Calculated properties

- Si₂H₆ on aminated monoclinic-phase HfO₂(001), 3.8 μ₂-NH₂ and 3.8 μ₂-OH per nm², molecularly adsorbed at 0.95 per nm²: r²SCAN+rVV10 (remark: the surface is metastable, as it has a lower form; some Bader basins are ill defined) net Bader charge on the adsorbate 0.01 e
- β-Si3N4 in P63/m, Re on Si's site, charge 0, spin 1/2, about Cs symmetry, nucleus: N with 2 Si at 1.70 to 1.72 Å and 1 Re at 1.89 Å, 1.89 Å from the atom with the most spin: DD-PBE0 on HSE06 geometries isotropic ¹⁴N hyperfine coupling a -2.45 MHz, axial ¹⁴N hyperfine coupling b (A∥ = a + 2b) 0.30 MHz, quadrupole coupling eQVzz/h of ¹⁴N 0.77 MHz, net spin on the atom (in its Voronoi cell) 0.001 electrons
- interstitial H in amorphous In-Sn-O with an In/Sn atomic ratio of 9/1, EF at the CBM, referenced to ½H₂: HSE06 (relaxed in HSE06) (remark: a learned potential made the glass; the activation energy is too high, to judge by measurements on In-Ga-Zn oxides) standard deviation over samples of the lowest formation energy plus long-range migration barrier (charge +1) 0.11 eV
- clean Si(001)-2×1, band of the antisymmetric deformation of SnH3 bonded to Ge (2 modes per cell) at the reacting site after the step SnH4(g) → SnH3* + H* (at neighbouring atoms of two dimers in one row (bare Ge and bare Ge)), 2.4 nm² cell: GGA-PBEsol (remark: the product may have lower forms) harmonic wavenumber (intensity-weighted mean) 681 cm-1